First-principles data

GGA-PBEsol predicts that Pb<sub>2</sub>Mg<sub>2</sub>TeSe<sub>3</sub> (R3m) has a mass per unit volume of 5.083 g/cm3, an avg. NN distance r<sub>NN</sub> of 2.696 Å, an a of 4.423 Å, a cell length c of 47.88 Å and an average nearest-neighbor distance at the 4-coordinate Pb site of 2.961 Å.
GGA-PBE gives SnK<sub>2</sub>Te<sub>3</sub> (Cmce) a calculated lowest direct band-gap energy E<sub>dir</sub> of 0.985 eV.
GGA-PBEsol predicts that an atomically thin sheet of TiSnSe<sub>3</sub>Te has an avg. NN distance r<sub>NN</sub> of 2.610 Å, a distance between the outermost atomic planes of 3.426 Å, an a of 3.586 Å, a b-axis lattice constant of 6.765 Å and an average nearest-neighbor distance at the 6-coordinate Sn site of 2.799 Å.
GGA-PBEsol gives NbZrHf<sub>2</sub>O<sub>8</sub> (P-4m2) an a of 3.554 Å, a cell length c of 10.20 Å, a mass per unit volume of 8.619 g/cm3 and an avg. NN distance r<sub>NN</sub> of 2.052 Å.
MACE-MPA-0 (machine-learned potential) gives Ag<sub>3</sub>Li<sub>2</sub> (I4/mmm) ((001)-plane biaxial strain: +2.4%, cell clamped out of plane) a strain energy of 4.636 meV/atom and a mean in-plane normal stress in the tension-positive convention of 1.737 GPa.
HSEsol gives Ga<sub>2</sub>InScO<sub>6</sub> (R3) ((0001) in-plane biaxial strain of -1.5%) a calculated band gap of 4.64 eV.
PET-OMAD-S+D3(BJ) (machine-learned potential) predicts that SbScSe2Te (R3m) has a minimum optical phonon frequency ω<sub>min</sub> at the Γ point (imaginary modes negative) of 55.82 cm^-1.
PBEsol+D3(BJ) gives AlB2-type MgB<sub>2</sub> a calculated band gap of 0.00 eV. Experimentally, it has a band gap of 0 eV (a metal, no gap).
GGA-PBE gives B<sub>2</sub>NP (R3m) a CBM effective mass of 0.41 mₑ.
GGA-PBE predicts that Sn<sub>3</sub>Au<sub>6</sub>Ni<sub>2</sub>Sr<sub>3</sub> (C2/m) has an average volume per atom of 22.6 Å³/atom.
HSE06@PBE predicts that ordered AlIn0.5Ga0.5O3 (P-6m2) has a calculated lowest direct band-gap energy E<sub>dir</sub> of 3.416 eV.
EAM (force field) gives PtPd<sub>2</sub>Co (P2/m) an average volume per atom of 13.8 Å³/atom.